Computed values

Q: What does scalar-relativistic Hartree-Fock give for an isolated system of one neutral yttrium atom and one neutral iodine atom (lowest electronic state found, relative to the separate atoms) (remark: not checked against measurements)?
A: The interatomic potential at 1.4 Å is 65.01 eV, the interatomic potential at 1.5 Å is 46.45 eV, the interatomic potential at 1.6 Å is 32.93 eV, the interatomic potential at 1.8 Å is 15.09 eV, the interatomic potential at 2 Å is 5.717 eV and the interatomic potential at 2.2 Å is 0.817 eV.

Task: estimate the RPBE on rescaled PBEsol geometries result for a self-supporting film (orientation (11-20), thickness 0.49 nm) of cobalt in P6_3/mmc (4 atomic layers) (remark: this method missed its lab check on elements' work functions).
Answer: work function Φ 4.30 eV

Q: What does LDA on r2SCAN+rVV10 geometries give for a freestanding (001)-oriented HfO2 thin film 6 cation layers thick, cut from the ferroelectric orthorhombic Pca2_1 phase (polar axis c, 1×2 cell, with 2 × (OH⁻ added on the positive face and H⁺ added on the negative face), doped with 1 Ti for Hf per 52 Å² cell, dopants in the middle layers) (remark: not checked against measurements)?
A: The dissolution energy of rutile TiO2 with displaced host cations forming monoclinic HfO2 is 0.232 eV per Ti.

Task: estimate the HSE06 on r2SCAN+rVV10 geometries result for polar orthorhombic (Pca21) HfO2 with Zr on 25% of the cation sites, with the dopants filling adjacent cation planes in turn, normal to the polar phase's a axis (stress-free, Hf24Zr8O64 cell, lowest unconstrained path found for polarization reversal in 32 formula units).
Answer: calculated E_g (at the transition state) 5.78 eV

Q: What does CCSD(T)//PBE0-D3(BJ) give for the gas-phase reaction Cd(OMe)2 → CdH(OMe) + HCHO (remark: not checked against measurements)?
A: The reaction enthalpy at 298 K is 63.4 kJ/mol.

Task: estimate the r2SCAN+rVV10 + SOC result for the N_S defect in freestanding single-layer 2H-MoS2 at +4% biaxial strain (remark: such values missed their lab check).
Answer: (+/0) donor level above the valence band -0.16 eV, (+/0) donor level below the conduction band 1.03 eV, charge-state transition energy E(+1/0) on the absolute vacuum scale -6.05 eV, (0/−) acceptor level above the valence band 0.67 eV, (0/−) acceptor level below the conduction band 0.20 eV and charge-state transition energy E(0/-1) on the absolute vacuum scale -5.23 eV

Task: estimate the ωB97M-V//ωB97X-D3(BJ) result for the gas-phase dissociative ionization e⁻ + YCl2(NHMe) → YCl(NHMe)⁺ + Cl + 2 e⁻ (remark: not checked against measurements).
Answer: E_th (thermochemical, 0 K) 11.31 eV

Task: estimate the ωB97M-V/SMD//B3LYP-D4 result for the second transition state in the aqueous cleavage of the Ga-N bond of Ga(OH)2(H2O)-NHGa(OH)2(H2O) (a cluster model of GaN) by acetic acid (3 further explicit waters, etchant at 1 mol/L, a path on which the metal first binds the new group; at this point: Ga-N breaks).
Answer: bond order (Wiberg) of the Ga–N linkage to the departing fragment 0.10, intrinsic atomic orbital partial charge on the central gallium atom 1.32 e and IAO charge q(N) of the leaving atom -0.99 e

Q: What does transition-state theory on rev-vdW-DF2//r2SCAN+rVV10 give for TiCl4 adsorbed on a full inhibitor layer of bis(dimethylamino)dimethylsilane (bound by SiMe2(NMe2)2 + H* → SiC4H12N* + C2H7N; 2.0 per nm²) on a-TiO2 slab with 4.1 surface OH per nm² (1.46 nm² cell, gas at 10 Pa) (remark: not checked against measurements; one patch of a glass that a learned potential made; with estimated vibrations)?
A: The log10 θ_eq of the intact molecule at 250 °C, neglecting reactions is -8.3.

Q: What does RPBE give for Nb on Rh's site in Rh in Fm-3m (remark: the same calculation in PBEsol missed its lab check)?
A: The Ω_rel is 3.4 Å3, the strain derivative of the formation energy under tensile biaxial strain in the (111) plane is -76 meV/% and the dE_f/dε (uniaxial stress ∥ [100], tensile ε > 0) is -20 meV/%.

Task: estimate the HSE06 (partly with r2SCAN force constants) + T-matrix and Boltzmann transport result for Zr replacing Al (Zr_Al) in w-aluminum nitride (charge +1, no free-carrier scattering, averaged over directions) (remark: the same calculation in r2SCAN missed its lab check on dopants that give free carriers; the defect's scattering is probably a little low).
Answer: κ_ph (T = 300 K, n_def = 1 × 10¹⁷ cm⁻³) 339 W m-1 K-1, k_L (300 K, defect conc. 1e18 cm⁻³) 327 W m-1 K-1, lattice heat conductivity for 1 × 10¹⁹ defects per cubic centimeter at 300 K 265 W m-1 K-1, lattice thermal conductivity at 300 K for a defect concentration of 1 × 10²⁰ cm⁻³ 140 W m-1 K-1 and 300 K lattice thermal conductivity at a defect density of 1E21 cm-3 44.7 W m-1 K-1

Q: What does r2SCAN-D4//ωB97X-D3(BJ) give for the gas-phase dissociative ionization e⁻ + GeMe2Br → GeMeBr⁺ + CH3 + 2 e⁻ (remark: not checked against measurements)?
A: The E_th (thermochemical, 0 K) is 10.20 eV.

Task: estimate the r2SCAN+rVV10//rev-vdW-DF2 result for Cl/Ni(111) adlayer system with atomic Cl (0.85 nm² cell) (remark: not checked against measurements).
Answer: mean reaction energy per adsorbate for forming the adlayer from Cl2(g), at 1.2 nm⁻² -2.65 eV, mean reaction energy per adsorbate for forming the adlayer from Cl2(g), at 3.5 nm⁻² -2.67 eV, mean reaction energy per adsorbate for forming the adlayer from Cl2(g), at 4.7 nm⁻² -2.69 eV, mean reaction energy per adsorbate for forming the adlayer from Cl2(g), at 5.9 nm⁻² -2.58 eV, mean reaction energy per adsorbate for forming the adlayer from Cl2(g), at 7.1 nm⁻² -2.47 eV and mean reaction energy per adsorbate for forming the adlayer from Cl2(g), at 8.3 nm⁻² -2.39 eV

Q: What does r2SCAN+rVV10 give for t-phase (P42/nmc) Hf0.5Zr0.5O2 with Gd and Ga dopants on 3.12% and 3.12% of the cation sites and compensating vacancies on 1.56% of the O sublattice (stress-free, one quasi-random Hf15Zr15GdGaO63 cell) (remark: this method missed its lab check)?
A: The relative energy with respect to the ferroelectric Pca2_1 phase is 13.1 meV per formula unit.

Q: What does rev-vdW-DF2//r2SCAN+rVV10 give for CH2F2 adsorbed on the amorphous SiO2 surface carrying 4.1 OH per square nanometre (coverage 0.69 per nm², intact) (remark: the same calculation in r2SCAN+rVV10 missed its lab check; one small patch, and a learned potential made the glass; the surface is metastable, as it has a lower form)?
A: The ΔE_ads (negative means binding) is -0.46 eV.

Q: What does r2SCAN on r2SCAN+rVV10 geometries give for intact adsorbed benzene on bare Ir(111) surface (coverage 0.98 per nm²)?
A: The work function of the adsorbate-covered surface is 4.37 eV.